Simulation summary

At the r2SCAN meta-GGA level, Ti2ZnN MAX phase shows a bare Drude plasma energy of 3.65 eV, an unscreened plasma energy (minimum over polarisation directions) of 2.79 eV, an energy of the lowest plasmon mode of 15.65 eV, a plasmonic figure of merit −ε′/ε″ at 633 nm of 0.01, a solar-weighted absorptance of an optically thick sample of 45 % and a visible light transmittance of a 10 nm film of 26 %.

At the r2SCAN meta-GGA level, orthorhombic Pd2Zn in Pnma shows a bare Drude plasma energy of 4.63 eV, an unscreened plasma energy (minimum over polarisation directions) of 3.85 eV, a plasmonic figure of merit −ε′/ε″ at 633 nm of 0.47, a solar-weighted absorptance of an optically thick sample of 35 %, a visible light transmittance of a 10 nm film of 24 % and an energy width ΔE of the hyperbolic window of 0.00 eV.

According to r2SCAN meta-GGA, orthorhombic CaPtAu in Imma has a bare Drude plasma energy of 3.85 eV, an unscreened plasma energy (minimum over polarisation directions) of 3.61 eV, a plasmonic figure of merit −ε′/ε″ at 633 nm of 0.47, a solar-weighted absorptance of an optically thick sample of 37 %, a visible light transmittance of a 10 nm film of 29 % and an energy width ΔE of the hyperbolic window of 0.00 eV.

According to r2SCAN meta-GGA, La2AgSi2 in P4/mbm has a bare Drude plasma energy of 3.20 eV, an unscreened plasma energy (minimum over polarisation directions) of 2.22 eV, an energy of the lowest plasmon mode of 12.95 eV, a solar-weighted absorptance of an optically thick sample of 52 %, a visible light transmittance of a 10 nm film of 26 % and an energy width ΔE of the hyperbolic window of 0.00 eV.

At the r2SCAN meta-GGA level, Mg3Cu4Al2 in C2/m shows a bare Drude plasma energy of 6.03 eV, an unscreened plasma energy (minimum over polarisation directions) of 4.83 eV, an energy of the lowest plasmon mode of 13.46 eV, a plasmonic figure of merit −ε′/ε″ at 633 nm of 1.6, a solar-weighted absorptance of an optically thick sample of 26 % and a visible light transmittance of a 10 nm film of 35 %.

According to r2SCAN meta-GGA, monoclinic ordered IrSn0.75Si0.25 in Pm has a bare Drude plasma energy of 5.18 eV, an unscreened plasma energy (minimum over polarisation directions) of 3.63 eV, an energy of the lowest plasmon mode of 18.42 eV, a plasmonic figure of merit −ε′/ε″ at 633 nm of 0.14, a solar-weighted absorptance of an optically thick sample of 44 % and a visible light transmittance of a 10 nm film of 29 %.

According to r2SCAN meta-GGA, rhombohedral ordered Ag3In0.5Ga0.5 in R-3 has a bare Drude plasma energy of 6.20 eV, an unscreened plasma energy (minimum over polarisation directions) of 5.91 eV, a plasmonic figure of merit −ε′/ε″ at 633 nm of 1.4, a solar-weighted absorptance of an optically thick sample of 23 %, a visible light transmittance of a 10 nm film of 29 % and an energy width ΔE of the hyperbolic window of 0.00 eV.

According to r2SCAN meta-GGA, tetragonal Hf2TiNi9 in P4/mmm has a bare Drude plasma energy of 2.16 eV, an unscreened plasma energy (minimum over polarisation directions) of 1.74 eV, an energy of the lowest plasmon mode of 15.34 eV, a solar-weighted absorptance of an optically thick sample of 39 %, a visible light transmittance of a 10 nm film of 10 % and an energy width ΔE of the hyperbolic window of 0.00 eV.

According to r2SCAN meta-GGA, tetragonal Pd5Ag4Zn in P4/mmm has a bare Drude plasma energy of 6.60 eV, an unscreened plasma energy (minimum over polarisation directions) of 6.26 eV, a plasmonic figure of merit −ε′/ε″ at 633 nm of 0.39, a solar-weighted absorptance of an optically thick sample of 35 %, a visible light transmittance of a 10 nm film of 31 % and an energy width ΔE of the hyperbolic window of 0.00 eV.

At the r2SCAN meta-GGA level, tetragonal Mn5NiRh4 in P4/mmm shows a bare Drude plasma energy of 4.64 eV, an unscreened plasma energy (minimum over polarisation directions) of 4.34 eV, a plasmonic figure of merit −ε′/ε″ at 633 nm of 0.35, a solar-weighted absorptance of an optically thick sample of 39 %, a visible light transmittance of a 10 nm film of 29 % and an energy width ΔE of the hyperbolic window of 0.00 eV.

At the r2SCAN meta-GGA level, tetragonal DyPt2Ge2 in P4/nmm shows a bare Drude plasma energy of 4.94 eV, an unscreened plasma energy (minimum over polarisation directions) of 3.75 eV, an energy of the lowest plasmon mode of 16.03 eV, a plasmonic figure of merit −ε′/ε″ at 633 nm of 0.31, a solar-weighted absorptance of an optically thick sample of 42 % and a visible light transmittance of a 10 nm film of 39 %.

At the r2SCAN meta-GGA level, cubic ScPd2Cd in Fm-3m shows a bare Drude plasma energy of 6.54 eV, an energy of the lowest plasmon mode of 10.72 eV, a plasmonic figure of merit −ε′/ε″ at 633 nm of 0.08, a solar-weighted absorptance of an optically thick sample of 36 %, a visible light transmittance of a 10 nm film of 47 % and a mean imaginary part of the interband dielectric function from 800 to 2500 nm of 12.